{"formula": "Tc2N", "sg": "P63/mmc", "xc": "r²SCAN+rVV10", "incompressibility [GPa]": 375}
{"formula": "Li2SrSiTe4", "sg": "I-42m", "xc": "r²SCAN+rVV10", "calculated electronic band gap [eV]": 0.88}
{"formula": "AsTe", "sg": "Fm-3m", "case": "(100)-oriented surface", "xc": "r²SCAN+rVV10", "specific surface energy [J/m2]": 0.38}
{"formula": "Ti6ON", "sg": "P-31c", "case": "(11-23) surface", "xc": "r2SCAN", "specific surface energy [J/m2]": 2.33}
{"formula": "α-Zr", "sg": "P63/mmc", "xc": "r²SCAN, with independent particles", "thin-film extinction coefficient (k) at λ = 193 nm": 2.12, "index of refraction of the film at 193 nm": 0.71}
{"formula": "ordered Mg0.2Cd0.8S", "sg": "I-4", "case": "temperature: 300, mass of: Mg, mass: 112.4", "xc": "Boltzmann equation in r²SCAN+rVV10, with Mg's mass set to 112.4", "orientation-averaged phonon thermal conductivity at room temperature from the Boltzmann transport equation using r²SCAN and a modified mass for one element [W/m·K]": 10.26, "lattice thermal conductivity along the most conductive direction at room temperature (BTE, r2SCAN, atomic mass of one element changed) [W/m·K]": 10.93, "smallest principal component of the lattice thermal conductivity tensor at room temperature from the Boltzmann transport equation with r²SCAN and a modified mass for one element [W/m·K]": 8.91, "ratio of maximum to minimum directional lattice thermal conductivity at room temperature from the Boltzmann transport equation with r2SCAN and an altered atomic mass for one element": 1.23, "mean phonon thermal conductivity of the isotopically pure crystal at room temperature from the Boltzmann transport equation in r2SCAN, with the mass of one element altered [W/m·K]": 10.64, "mean fractional linewidth ⟨Γ/ω⟩ at room temperature from the phonon BTE (r2SCAN, one element assigned a different mass) [%]": 0.81}
{"formula": "Cs4ZnP2", "sg": "R-3m", "xc": "Boltzmann equation in r²SCAN+U", "relative contribution of phonon coherences to the lattice thermal conductivity at room temperature (BTE, r2SCAN+U) [%]": 12.57, "κ_lat anisotropy ratio (max/min) at room temperature from BTE calculations using r2SCAN with a Hubbard U correction": 1.17, "lattice thermal conductivity along the least conductive direction at room temperature (BTE, r2SCAN+U) [W/m·K]": 0.54, "mean fractional linewidth ⟨Γ/ω⟩ at room temperature from the r2SCAN+U phonon Boltzmann equation [%]": 5.45, "average lattice thermal conductivity at room temperature from the Boltzmann transport equation with r2SCAN+U [W/m·K]": 0.60}
{"formula": "Y3Bi2Te", "sg": "P-3m1", "case": "wavelength: 1340, thickness: 10", "xc": "r²SCAN+rVV10, for the best-conducting or the mean polarisation", "remark": "above a zero of ε1 at 0.98 eV that is too damped to count", "lowest plasmon excitation energy (polarization-averaged or polarized along the best-conducting direction) [eV]": 15.25}